Simulation summary

| formula | space group | case | functional | remark | result |
|---|---|---|---|---|---|
| AlSb | F-43m | recoiling Al atom, bonded to 4 Sb, 144-atom cell at 0 K, kicked along [-1 -0.72 0.65], 11° from pointing at a bonded neighbour, on a line that passes 0.5 Å from the Sb atom 2.6 Å ahead | r²SCAN molecular dynamics | not checked against measurements | threshold displacement energy (for any lasting damage) 18.0 eV; threshold displacement energy (for a Frenkel pair, not necessarily of the struck atom) 18.0 eV |
| ordered Hf0.5Zr0.5O2 | Pc | Al_Hf-Ga_Hf, polar orthorhombic phase, Hf and Zr in alternate (001) planes, charge -1, spin 1/2, about C1 symmetry, nucleus: O with 1 Al at 2.04 Å, 1 Hf at 2.05 Å, 1 Zr at 2.18 Å and 1 O at 2.23 Å, 2.23 Å from the atom with the most spin | HSE06 | this charge is never the stable one | net p spin on the atom (in its PAW sphere) 0.211 electrons |
| aqueous-phase Si–N bond scission in the SiCN cluster model Si(CH3)(OH)2-NHSiH3 by HF in the presence of HCl | - | 3 further explicit waters, etchant at 1 mol/L, its parts already together, associative path | PBE0-D3(BJ)/SMD//B3LYP-D4 | this method missed its lab check; ωB97M-V's Si-N barriers are far below those from measured etch rates | Gibbs energy barrier at 25 °C (largest rise from the reactants or any minimum reached first) 31.8 kJ/mol; log10 of the Eyring rate per bond in s⁻¹ (25 °C, 1 mol/L of preassociated etchant) 7.2 |
| Ni2Al3 | P-3m1 | Ca_Al defect, the lowest of the inequivalent sites, rich limits set by the pure elements or spontaneous vacancies, ignoring other compounds | RPBE on r²SCAN geometries | not checked against measurements | solution energy (Ni-rich, Ca from bulk Ca) 1.38 eV; solution energy (Al-rich, Ca from bulk Ca) 2.37 eV |
| amorphous In-Ga mixed oxide with a molar In-to-Ga ratio of 2:1 | - | Ga atom (with a share of the trapped electrons; neighbours O at 1.88, 1.91, 1.95 and 2.11 Å; nearest metal Ga at 2.49 Å; 2.09 Å from the defect) at an O vacancy holding one H (charge -1; as H on metal; the missing O was bonded to 2 In and 2 Ga; nearest metals In at 1.9 Å, Ga at 2.1 Å, In at 2.2 Å, Ga at 2.3 Å and Ga at 3.4 Å) | r²SCAN | such values missed their lab check; a learned potential made the glass; it may ionize in a larger cell; metals trap two of the electrons, and in HSE06 such forms are almost never as stable as charge +1; includes a lasting rearrangement of the glass | quadrupole coupling C_Q of ⁷¹Ga -16.3 MHz; field-gradient asymmetry η 0.71 |
| Si2H6* → SiH3SiH2* + H* on Si-terminated PtSi(011) (b < a < c) with 5.1 F nm⁻² preadsorbed | - | 1.58 nm² cell | r²SCAN+rVV10//rev-vdW-DF2 | the same calculation in rev-vdW-DF2 missed its lab check on clean surfaces' barriers | reverse activation barrier from the separately adsorbed products 0.38 eV |
| NbC | Fm-3m | Be diffusing by the vacancy mechanism, on C's site, paired with a vacancy of C | r²SCAN | this method missed its lab check; sensitive to the numerical settings | activation energy of diffusion at a fixed vacancy concentration 2.44 eV |
| Al-site-doped AlAs (F-43m) with 3.4×10²⁰ Cd atoms per cm³ (1.56% of that sublattice) | - | periodic array of neutral dopants, at the undoped r2SCAN lattice, no spin-orbit coupling | LAK on r²SCAN geometries | not checked against measurements; its carriers are neither clearly free nor bound; the valence band edge is ill-defined | calculated mean energy of the impurity band in the gap (above the valence band edge) 0.05 eV; calculated bottom of the impurity band in the gap (above the valence band edge) 0.02 eV; calculated top of the impurity band in the gap (above the valence band edge) 0.13 eV; filling of the impurity band in the gap 67 %; share on Cd of the impurity band in the gap 8 %; share on Cd's neighbors of the impurity band in the gap 30 % |
| CH3O adsorbed on Mo(110) precovered with 2.3 (EtCp) per nm² | - | 1.75 nm² cell | optB88-vdW//rev-vdW-DF2 | the same calculation in rev-vdW-DF2 missed its lab check on clean surfaces | formation energy (against CH4(g), H2O(g) and H2(g)) -0.21 eV |
| a-Si2N2O with 1.7 NH2/nm², 3.4 OH/nm² and 3.4 NH/nm² | - | C atom (bonded to O and 2 C, and to N of the surface) of intact adsorbed hexafluoroacetylacetone (enol), coverage 0.85 per nm² | r²SCAN on r²SCAN+rVV10 geometries | one small patch, and a learned potential made the glass; the surface is metastable, as it has a lower form; at best metastable, as a reacted form is lower | Bader charge of C (ground state) 0.89 e; Bader charge of C (with the core hole, counting its charge) -0.21 e; adsorbate's gain of Bader electrons with the core hole (which overstates the charge transfer) 0.55 |
| β-Si3N4 (0001) surface holding 6.0 F atoms and 6.0 NH species per nm² | - | intact adsorbed HfF4, coverage 0.67 per nm² | r²SCAN on r²SCAN+rVV10 geometries | - | shift of the vacuum level by the adsorbate (relative to the adsorbate-free surface) 0.44 eV |
| pristine (101) facet of anatase TiO2 | - | Al atom (bonded to O and 2 C, and to O of the surface) of intact adsorbed AlMe2(OiPr), coverage 0.86 per nm² | r²SCAN ΔSCF on r²SCAN+rVV10 geometries | its lab check passed, but had no case like this; its calibration, in a metal, may not carry over | core-level Al 2p3/2 binding energy (from the vacuum level of the adsorbate-free surface, calibrated to one measured line) 78.42 eV |
| reactant complex of the gas-phase ligand exchange Cu(hfac)(cod) + BH3 → CuH(cod) + BH2OC(CF3)(CHC(CF3)(O)) | - | singlet; cod: 1,5-cyclooctadiene, hfac: hexafluoroacetylacetonate | ωB97X-D3(BJ) | - | B-O distance (bond that the reaction forms) 1.65 Å; B-O Mayer bond order (bond that the reaction forms) 0.45 |
| ZnS | P63mc | (0001) face, wurtzite structure, 18.8 Å slab, relaxed in the 1×1 cell, cut between atomic planes 2.34 Å apart, with Zn outermost on one side and S on the other, on the side cut with Zn outermost, for the outermost Zn atom | r²SCAN | may depend on the slab's thickness | outward displacement from the bulk site -0.10 Å; lateral displacement from the bulk site 0.00 Å; Bader charge 0.78 e; shortest Zn-S distance 2.273 Å |
| the reaction cyclo[C(CHCH3)CHCHCHCH]* → cyclo[C(CHCH2)CHCHCHCH]* + H* on Rh(100) | - | - | RPBE//rev-vdW-DF2 | - | activation barrier from the adsorbed reactant 0.58 eV; energy of the transition state relative to the gas-phase reactant -1.51 eV |
| InP | F-43m | substitutional Si on the P site at the In-core 30° Shockley partial, Burgers vector 1/6⟨112⟩, line along ⟨110⟩, glide plane (111), core structure: glide set, with its core atoms paired along the line, one defect per 16.7 Å of line | r²SCAN | - | distance from Si to its nearest atom (at the core, charge +1) 2.49 Å; Löwdin charge of Si (at the core, charge +1) -0.30 e; distance of its best site from the core's centre (charge +1) 2.2 Å; excess Voronoi volume of its best site in the clean core (charge +1) 0.0 % |